Relaxed structures from a DFT study of Te on Sb's site at the Sb core of the 30° Shockley partial in GaSb (F-43m)

They can include metastable forms and reference structures, such as a clean host or a free molecule. Learned potentials proposed many of the starting structures, and made any amorphous part.

The defect in the dipole's cell (Ga288Sb287Te, charge +1), relaxed in r2SCAN:
576
Lattice="23.1983 -21.2788 1.0439 21.9976 21.2788 -0.9209 0 0 17.3492" pbc="T T T"
Sb 13.523 10.19 -0.395
Ga 16.052 11.062 -0.251
Ga 31.076 11.062 -0.313
Sb 18.605 6.638 -0.197
Sb 26.131 6.621 -0.164
Ga 21.119 7.513 -0.161
Ga 28.626 7.501 -0.222
Sb 21.089 10.167 -0.176
Sb 28.593 10.152 -0.227
Ga 23.597 11.046 -0.171
Sb 16.073 13.724 -0.22
Ga 26.095 14.585 -0.164
Sb 23.71 3.082 -0.079
Ga 18.678 3.984 -0.126
Ga 26.204 3.968 -0.107
Sb 23.594 13.702 -0.132
Ga 18.599 14.599 -0.144
Sb 26.12 17.242 -0.084
Sb 18.66 17.256 -0.055
Ga 21.183 18.154 -0.026
Sb 14.019 -0.48 0.149
Ga 16.465 0.447 0.059
Ga 23.83 0.43 0.051
Ga 14.036 -3.146 0.307
Ga 29.064 -3.095 0.263
Sb 31.691 -7.496 0.432
Sb 34.228 -3.872 0.433
Ga 11.61 -6.832 0.501
Ga 34.21 -6.556 0.531
Sb 11.628 -4.217 0.509
Sb 9.079 -7.585 0.64
Ga 6.608 -3.135 0.773
Ga 36.775 -3.033 0.929
Sb 6.65 -0.455 0.936
Ga 4.213 0.475 1.048
Sb 44.598 -0.458 1.182
Ga 42.122 0.447 1.247
Sb 4.562 3.118 1.308
Sb 36.936 -0.389 1.406
Ga 7.115 3.978 1.364
Sb 7.152 6.642 1.48
Ga 37.318 4.056 1.622
Ga 9.657 7.553 1.586
Sb 37.355 6.694 1.658
Ga 12.265 11.114 1.74
Sb 12.372 3.048 1.811
Sb 34.833 3.22 1.825
Sb 14.815 6.627 1.845
Ga 32.362 7.561 1.798
Sb 32.342 10.2 1.826
Sb 29.888 6.632 1.936
Sb 17.316 10.181 1.932
Sb 10.37 -0.681 2.003
Ga 14.885 3.967 1.952
Ga 29.949 3.977 2.004
Sb 22.377 6.623 2.015
Ga 17.34 7.524 1.961
Ga 24.879 7.503 2.005
Sb 24.845 10.156 1.994
Ga 27.344 11.034 1.95
Ga 19.836 11.056 1.99
Sb 19.843 13.713 2.029
Sb 27.333 13.685 1.985
Ga 22.355 14.596 2.048
Sb 32.52 -0.434 2.132
Sb 19.946 3.09 2.065
Sb 27.464 3.086 2.065
Ga 22.449 3.97 2.077
Sb 22.402 17.252 2.136
Ga 24.909 18.148 2.113
Sb 25.132 -0.456 2.21
Ga 20.1 0.44 2.242
Ga 27.624 0.433 2.167
Ga 22.766 -17.265 2.35
Sb 17.613 -0.452 2.287
Ga 12.736 0.431 2.267
Sb 20.264 -18.166 2.383
Sb 22.831 -14.61 2.43
Ga 25.339 -13.722 2.44
Ga 22.828 -6.641 2.439
Sb 22.77 -3.987 2.369
Ga 17.755 -3.106 2.395
Ga 25.271 -3.106 2.373
Ga 17.848 -13.707 2.495
Sb 17.852 -11.058 2.521
Sb 25.364 -11.065 2.472
Ga 20.349 -10.176 2.473
Ga 27.875 -10.181 2.515
Sb 20.328 -7.524 2.456
Sb 27.874 -7.524 2.492
Ga 15.313 -6.664 2.536
Sb 15.274 -4.009 2.482
Sb 30.352 -3.976 2.476
Ga 32.862 -3.051 2.529
Ga 30.388 -6.634 2.573
Ga 10.337 -3.272 2.616
Sb 32.942 -11.063 2.686
Ga 12.849 -10.224 2.661
Sb 12.835 -7.581 2.694
Sb 35.479 -7.489 2.738
Ga 34.81 0.708 2.66
Ga 7.827 -6.719 2.827
Sb 7.841 -4.075 2.887
Ga 38.016 -6.647 2.982
Ga 8.119 0.437 2.996
Sb 38.067 -3.987 3.071
Ga 40.617 -3.124 3.168
Sb 3.049 -0.461 3.221
Ga 0.576 0.454 3.287
Sb 40.891 -0.47 3.401
Ga 38.424 0.395 3.503
Sb 8.411 3.067 3.537
Sb 38.54 3.086 3.733
Ga 36.112 7.558 3.846
Ga 10.999 3.76 3.932
Te 11.001 6.571 3.882
Ga 33.627 4.17 3.985
Sb 33.59 6.777 3.979
Ga 13.621 7.546 4.013
Sb 13.514 10.209 3.952
Ga 31.095 11.05 4.021
Sb 18.605 6.629 4.142
Ga 28.637 7.514 4.111
Sb 28.599 10.165 4.109
Ga 16.056 11.067 4.092
Sb 16.061 13.732 4.124
Sb 16.162 3.084 4.162
Sb 31.21 3.091 4.157
Ga 18.677 3.973 4.216
Ga 26.207 3.968 4.229
Sb 26.143 6.622 4.17
Ga 21.119 7.511 4.176
Sb 21.091 10.166 4.16
Ga 23.6 11.049 4.166
Sb 23.606 13.706 4.203
Ga 18.589 14.598 4.201
Ga 26.11 14.591 4.172
Sb 26.157 17.251 4.249
Ga 31.277 0.41 4.311
Sb 23.716 3.085 4.256
Sb 18.64 17.256 4.297
Ga 21.16 18.151 4.319
Sb 21.396 -0.452 4.396
Sb 28.807 -0.455 4.392
Ga 16.299 0.437 4.428
Ga 23.882 0.435 4.372
Sb 23.998 -18.161 4.512
Ga 26.518 -17.261 4.529
Ga 21.51 -3.104 4.529
Sb 13.796 -0.481 4.544
Ga 19.022 -17.271 4.571
Sb 19.083 -14.614 4.644
Sb 26.587 -14.605 4.616
Ga 21.582 -13.723 4.608
Sb 21.597 -11.066 4.639
Ga 24.101 -10.181 4.638
Sb 24.086 -7.527 4.618
Ga 19.075 -6.646 4.626
Ga 26.594 -6.648 4.645
Sb 19.019 -3.993 4.561
Sb 26.542 -3.995 4.566
Ga 14.01 -3.134 4.646
Ga 29.048 -3.099 4.608
Ga 29.102 -13.712 4.681
Sb 29.147 -11.053 4.702
Ga 16.604 -10.182 4.701
Sb 16.582 -7.533 4.69
Sb 14.119 -11.087 4.795
Ga 31.664 -10.164 4.825
Sb 31.696 -7.491 4.769
Ga 11.547 -6.657 4.848
Sb 34.247 -3.875 4.768
Ga 34.219 -6.559 4.868
Sb 11.523 -3.986 4.862
Sb 9.073 -7.579 4.978
Ga 6.669 -3.149 5.103
Ga 36.818 -3.077 5.245
Sb 6.916 -0.48 5.212
Ga 34.9 0.702 5.173
Ga 4.415 0.448 5.337
Sb 44.51 -0.459 5.555
Ga 42.033 0.45 5.635
Sb 4.589 3.107 5.635
Sb 37.184 -0.46 5.689
Ga 7.129 3.97 5.712
Sb 7.181 6.636 5.794
Ga 37.345 4.061 5.918
Sb 37.364 6.697 5.992
Sb 34.875 3.199 6.074
Ga 9.684 7.529 6.089
Ga 12.265 11.115 6.105
Sb 12.331 3.024 6.212
Sb 14.809 6.612 6.229
Ga 32.354 7.572 6.183
Sb 32.34 10.208 6.186
Ga 14.864 3.943 6.294
Ga 29.939 3.982 6.304
Sb 29.881 6.637 6.276
Ga 17.337 7.515 6.293
Ga 24.882 7.501 6.338
Sb 17.314 10.174 6.272
Sb 24.844 10.154 6.33
Ga 19.836 11.05 6.326
Ga 27.342 11.029 6.29
Sb 27.327 13.679 6.329
Sb 32.748 -0.376 6.412
Sb 19.952 3.09 6.403
Sb 27.457 3.086 6.406
Ga 22.453 3.971 6.414
Sb 22.38 6.624 6.35
Sb 19.847 13.707 6.362
Ga 22.359 14.594 6.379
Ga 24.919 18.154 6.436
Ga 20.128 0.44 6.538
Sb 22.412 17.251 6.462
Sb 17.648 -0.457 6.56
Sb 25.096 -0.459 6.577
Ga 27.574 0.433 6.55
Sb 20.248 -18.164 6.726
Ga 22.755 -17.264 6.693
Sb 22.766 -3.989 6.713
Ga 17.757 -3.111 6.719
Ga 25.266 -3.109 6.715
Sb 22.826 -14.608 6.771
Ga 17.855 -13.704 6.827
Ga 25.334 -13.713 6.785
Sb 25.365 -11.057 6.811
Ga 20.35 -10.175 6.814
Sb 20.325 -7.523 6.8
Sb 27.884 -7.513 6.829
Ga 22.825 -6.642 6.782
Sb 15.277 -4.013 6.803
Sb 30.376 -3.955 6.808
Ga 12.564 0.401 6.76
Sb 17.854 -11.056 6.861
Ga 27.879 -10.171 6.862
Ga 15.32 -6.668 6.861
Ga 30.402 -6.618 6.91
Ga 32.891 -3.011 6.852
Sb 32.951 -11.079 7.011
Ga 12.849 -10.227 6.962
Sb 12.839 -7.586 6.959
Sb 35.474 -7.489 7.082
Ga 10.306 -3.268 7.141
Ga 7.82 -6.73 7.171
Ga 38.007 -6.643 7.336
Sb 7.817 -4.089 7.261
Sb 38.047 -3.981 7.439
Ga 40.591 -3.112 7.519
Sb 3.107 -0.454 7.481
Ga 7.936 0.469 7.502
Ga 0.631 0.455 7.563
Sb 10.288 -0.674 7.754
Sb 40.768 -0.45 7.797
Ga 38.281 0.485 7.943
Sb 8.387 3.082 7.898
Sb 38.511 3.144 8.085
Sb 10.999 6.572 8.243
Ga 36.11 7.564 8.181
Ga 10.963 3.884 8.287
Ga 33.642 4.007 8.297
Sb 33.626 6.664 8.304
Sb 13.523 10.191 8.294
Ga 13.518 7.518 8.357
Sb 28.593 10.152 8.448
Ga 16.052 11.062 8.43
Ga 31.075 11.062 8.362
Sb 16.175 3.085 8.501
Sb 31.176 3.119 8.483
Ga 18.679 3.984 8.549
Sb 18.608 6.637 8.48
Sb 26.131 6.621 8.511
Ga 21.121 7.513 8.512
Ga 28.626 7.501 8.452
Sb 21.09 10.167 8.5
Ga 23.597 11.046 8.504
Sb 16.074 13.724 8.457
Sb 23.594 13.701 8.542
Ga 18.599 14.599 8.532
Ga 26.094 14.584 8.511
Ga 31.405 0.477 8.555
Sb 23.71 3.082 8.597
Ga 26.204 3.969 8.569
Sb 26.119 17.24 8.591
Sb 18.66 17.256 8.62
Ga 21.183 18.154 8.649
Sb 21.34 -0.452 8.747
Sb 28.912 -0.447 8.689
Ga 16.464 0.445 8.733
Ga 23.83 0.43 8.726
Sb 24.01 -18.161 8.84
Sb 14.02 -0.484 8.825
Ga 19.018 -17.266 8.917
Ga 26.529 -17.263 8.856
Sb 26.605 -14.607 8.94
Ga 21.579 -13.722 8.949
Sb 19.003 -3.989 8.902
Sb 26.553 -3.985 8.901
Ga 21.496 -3.104 8.867
Ga 29.064 -3.095 8.938
Sb 19.079 -14.609 8.985
Ga 29.129 -13.729 9.015
Sb 21.601 -11.065 8.977
Sb 29.155 -11.064 9.037
Ga 16.592 -10.186 9.039
Ga 24.105 -10.178 8.978
Sb 16.566 -7.534 9.032
Sb 24.094 -7.523 8.955
Ga 19.06 -6.644 8.966
Ga 26.603 -6.641 8.982
Ga 14.036 -3.148 8.98
Sb 14.095 -11.066 9.133
Sb 31.694 -7.502 9.105
Sb 34.228 -3.873 9.108
Ga 31.677 -10.18 9.165
Ga 11.61 -6.832 9.176
Ga 34.21 -6.557 9.212
Sb 11.628 -4.218 9.185
Sb 9.079 -7.585 9.315
Ga 6.607 -3.137 9.448
Ga 36.775 -3.033 9.604
Sb 6.648 -0.458 9.612
Ga 4.212 0.477 9.722
Sb 44.598 -0.458 9.857
Ga 42.123 0.448 9.921
Sb 4.564 3.119 9.983
Sb 36.936 -0.388 10.081
Ga 7.115 3.987 10.059
Sb 7.178 6.649 10.155
Ga 37.318 4.056 10.297
Sb 37.355 6.694 10.333
Ga 9.708 7.509 10.366
Ga 12.257 11.108 10.433
Sb 12.362 3.043 10.51
Sb 34.833 3.22 10.5
Sb 14.817 6.637 10.543
Ga 32.361 7.561 10.473
Sb 32.341 10.2 10.501
Ga 14.868 3.977 10.624
Sb 29.887 6.632 10.611
Ga 17.336 7.522 10.633
Sb 17.316 10.18 10.611
Ga 27.343 11.034 10.625
Sb 10.367 -0.679 10.681
Sb 19.944 3.091 10.742
Sb 27.464 3.086 10.74
Ga 29.948 3.977 10.679
Sb 22.375 6.624 10.69
Ga 24.878 7.502 10.68
Sb 24.844 10.155 10.669
Ga 19.833 11.056 10.665
Sb 19.843 13.713 10.704
Sb 27.332 13.685 10.659
Ga 22.354 14.596 10.722
Sb 32.52 -0.435 10.806
Ga 27.623 0.433 10.842
Ga 22.447 3.97 10.752
Sb 22.402 17.253 10.811
Ga 24.908 18.149 10.788
Sb 25.132 -0.455 10.885
Ga 12.735 0.432 10.938
Ga 20.098 0.442 10.916
Ga 22.766 -17.265 11.024
Sb 22.769 -3.987 11.045
Ga 25.271 -3.106 11.048
Sb 17.61 -0.451 10.964
Sb 20.263 -18.166 11.057
Sb 22.835 -14.61 11.103
Ga 25.345 -13.723 11.115
Sb 25.367 -11.066 11.147
Ga 20.349 -10.176 11.148
Sb 20.327 -7.523 11.131
Ga 22.828 -6.64 11.115
Sb 30.353 -3.98 11.149
Ga 17.754 -3.105 11.07
Ga 17.848 -13.707 11.17
Sb 17.852 -11.058 11.196
Ga 27.879 -10.183 11.195
Sb 27.876 -7.526 11.166
Ga 15.313 -6.663 11.211
Ga 30.391 -6.639 11.247
Sb 15.273 -4.008 11.158
Ga 32.862 -3.051 11.204
Ga 12.849 -10.224 11.336
Ga 10.336 -3.269 11.29
Ga 34.81 0.707 11.335
Sb 32.944 -11.093 11.36
Sb 12.834 -7.582 11.369
Sb 35.479 -7.494 11.415
Ga 7.826 -6.719 11.502
Sb 7.841 -4.075 11.562
Ga 38.013 -6.648 11.659
Sb 38.067 -3.988 11.745
Ga 8.111 0.446 11.669
Ga 40.616 -3.124 11.843
Sb 3.049 -0.461 11.895
Ga 0.577 0.455 11.962
Sb 40.891 -0.47 12.075
Ga 38.424 0.396 12.178
Sb 8.431 3.064 12.207
Sb 38.54 3.087 12.408
Ga 36.112 7.558 12.521
Ga 10.993 3.885 12.597
Sb 10.997 6.576 12.563
Sb 13.521 10.186 12.625
Ga 33.627 4.17 12.66
Sb 33.59 6.777 12.654
Ga 13.515 7.509 12.68
Ga 31.094 11.05 12.696
Sb 16.152 3.09 12.836
Sb 31.21 3.09 12.832
Sb 18.602 6.631 12.817
Sb 26.141 6.622 12.846
Ga 28.635 7.514 12.786
Sb 21.09 10.166 12.835
Sb 28.599 10.164 12.784
Ga 23.598 11.048 12.841
Ga 16.044 11.068 12.766
Sb 16.063 13.733 12.798
Ga 26.109 14.591 12.846
Sb 23.714 3.086 12.931
Ga 18.668 3.975 12.89
Ga 26.206 3.968 12.904
Ga 21.115 7.51 12.851
Sb 23.605 13.706 12.877
Ga 18.588 14.601 12.876
Sb 26.157 17.251 12.924
Ga 23.88 0.435 13.047
Ga 31.277 0.41 12.986
Sb 18.641 17.257 12.972
Ga 21.16 18.153 12.994
Sb 21.394 -0.451 13.07
Sb 28.807 -0.457 13.066
Ga 16.294 0.444 13.102
Sb 23.997 -18.161 13.187
Ga 19.023 -17.27 13.245
Ga 26.517 -17.261 13.202
Sb 19.018 -3.992 13.236
Sb 26.543 -3.996 13.24
Ga 21.509 -3.103 13.203
Sb 13.793 -0.478 13.219
Sb 19.085 -14.613 13.318
Sb 26.593 -14.605 13.289
Ga 21.585 -13.723 13.281
Sb 21.597 -11.066 13.313
Ga 24.102 -10.182 13.311
Sb 24.087 -7.527 13.292
Ga 19.074 -6.645 13.301
Ga 26.596 -6.649 13.319
Ga 14.009 -3.129 13.321
Ga 29.049 -3.102 13.281
Ga 29.112 -13.72 13.354
Sb 29.154 -11.058 13.376
Ga 16.603 -10.181 13.376
Sb 16.581 -7.532 13.366
Sb 31.698 -7.497 13.442
Sb 34.247 -3.875 13.442
Sb 14.119 -11.087 13.47
Ga 31.677 -10.172 13.497
Ga 11.546 -6.656 13.522
Ga 34.218 -6.559 13.543
Sb 11.523 -3.985 13.536
Sb 9.072 -7.58 13.653
Ga 6.668 -3.149 13.778
Ga 34.9 0.702 13.848
Ga 36.818 -3.076 13.92
Sb 6.915 -0.482 13.884
Ga 4.415 0.449 14.011
Sb 44.511 -0.458 14.229
Ga 42.033 0.45 14.31
Sb 4.592 3.108 14.307
Sb 37.184 -0.459 14.364
Ga 7.13 3.98 14.364
Sb 7.188 6.644 14.474
Ga 37.345 4.061 14.592
Sb 34.876 3.199 14.749
Sb 37.365 6.698 14.666
Ga 9.714 7.51 14.684
Ga 12.256 11.11 14.76
Sb 12.323 3.024 14.858
Sb 14.803 6.621 14.876
Sb 29.881 6.637 14.95
Ga 32.354 7.572 14.857
Sb 17.313 10.172 14.942
Sb 32.34 10.208 14.86
Ga 14.848 3.954 14.967
Ga 29.939 3.982 14.978
Sb 22.377 6.624 15.026
Ga 17.326 7.512 14.968
Ga 24.88 7.501 15.013
Sb 24.843 10.154 15.005
Ga 19.832 11.05 15
Ga 27.342 11.029 14.965
Sb 19.847 13.707 15.036
Sb 27.326 13.679 15.004
Sb 32.748 -0.377 15.087
Sb 19.95 3.092 15.076
Sb 27.457 3.085 15.08
Ga 22.451 3.971 15.088
Ga 22.359 14.594 15.054
Sb 22.412 17.252 15.136
Ga 24.919 18.154 15.111
Sb 17.645 -0.455 15.233
Ga 20.125 0.442 15.213
Ga 27.574 0.432 15.224
Sb 25.096 -0.459 15.251
Sb 20.248 -18.164 15.401
Ga 22.755 -17.264 15.367
Sb 22.827 -14.608 15.445
Sb 22.766 -3.989 15.387
Ga 17.756 -3.109 15.394
Ga 25.266 -3.109 15.389
Ga 12.567 0.417 15.436
Ga 17.856 -13.704 15.501
Ga 25.335 -13.715 15.455
Sb 17.854 -11.055 15.536
Sb 25.366 -11.058 15.484
Ga 20.351 -10.175 15.488
Ga 27.88 -10.173 15.529
Sb 20.325 -7.523 15.474
Sb 27.885 -7.514 15.503
Ga 15.319 -6.665 15.537
Ga 22.825 -6.643 15.455
Sb 15.275 -4.011 15.478
Sb 30.376 -3.956 15.482
Ga 32.89 -3.012 15.525
Ga 12.849 -10.226 15.637
Sb 12.838 -7.586 15.633
Ga 30.403 -6.62 15.58
Sb 32.945 -11.092 15.69
Sb 35.474 -7.493 15.754
Ga 7.82 -6.729 15.846
Ga 10.306 -3.265 15.814
Sb 7.817 -4.089 15.935
Ga 38.005 -6.643 16.008
Sb 38.047 -3.981 16.113
Ga 40.591 -3.112 16.194
Sb 3.107 -0.454 16.155
Ga 0.631 0.455 16.239
Ga 7.937 0.469 16.172
Sb 10.291 -0.671 16.425
Sb 40.768 -0.449 16.472
Ga 38.281 0.486 16.617
Sb 8.388 3.084 16.555
Sb 38.512 3.144 16.76
Ga 10.964 3.887 16.934
Sb 10.999 6.574 16.891
Ga 36.11 7.563 16.855
Ga 33.642 4.007 16.971
Sb 33.626 6.664 16.978
Ga 13.516 7.518 17.006
Ga 31.405 0.477 17.229
Sb 16.175 3.086 17.166
Sb 31.176 3.119 17.158
Sb 21.34 -0.452 17.421
Sb 28.913 -0.447 17.363
Sb 24.01 -18.162 17.515
Ga 26.529 -17.264 17.525
Ga 21.497 -3.104 17.542
Ga 19.019 -17.266 17.591
Sb 26.597 -14.608 17.617
Ga 21.579 -13.722 17.623
Sb 24.094 -7.523 17.629
Ga 19.06 -6.644 17.64
Sb 19.003 -3.989 17.575
Sb 26.553 -3.985 17.575
Sb 19.079 -14.609 17.66
Ga 29.118 -13.727 17.672
Sb 21.601 -11.065 17.651
Sb 29.152 -11.063 17.71
Ga 16.592 -10.186 17.714
Ga 24.105 -10.179 17.65
Sb 16.566 -7.534 17.706
Ga 26.603 -6.641 17.654
Sb 14.096 -11.066 17.807
Ga 31.67 -10.172 17.82
